Simulation summary

Ta3Ru2Al (space group P4/mmm, No. 123) by HSE12s+SOC => D(E) averaged from about 0.2 eV below to about 0.2 eV above EF 0.447 states/eV per atom
Ag2Te2Se (space group C2/m), (010) surface, 8.2 Å film by HISS => D(E) averaged from about 0.2 eV below to about 0.2 eV above EF 0.297 states/eV per atom
Ta8Mo(1 0 1) surface (space group I4/mmm, No. 139), 12.3 Å film by vdW-DF-C09 (remark: doubtful) => D(E) averaged from about 0.2 eV below to about 0.2 eV above EF 1.067 states/eV per atom
BaYPt2P2 (space group P-3m1, No. 164) by WC => D(E) averaged from about 0.2 eV below to about 0.2 eV above EF 0.282 states/eV per atom
Ba2Cu4Zn5(1 0 0) surface (space group C2/m, No. 12), 5.1 Å film by optPBE-vdW => D(E) averaged from about 0.2 eV below to about 0.2 eV above EF 0.611 states/eV per atom
LaRhAsF (space group P4/nmm) by DFT-PBEsol => D(E) averaged from about 0.2 eV below to about 0.2 eV above EF 0.431 states/eV per atom, isotropic shear modulus μ (Hill approximation) 65.77 GPa, Hill-averaged Young's modulus 167.4 GPa, second-order elastic constant C11 209.2 GPa, second-order elastic constant C12 95.63 GPa, second-order elastic constant C13 87.97 GPa
Ti5CN4 (space group I4/mmm) by TM => D(E) averaged from about 0.2 eV below to about 0.2 eV above EF 0.383 states/eV per atom
La2SbTe3(1 0 0) surface (space group P4/nmm, No. 129), 11.1 Å film by DFT-HSE06 => D(E) averaged from about 0.2 eV below to about 0.2 eV above EF 0.353 states/eV per atom